Computed values

Calculations on Ti2PdAl [P4/mmm] with DFT-r2SCAN yield a bulk modulus of 138 GPa.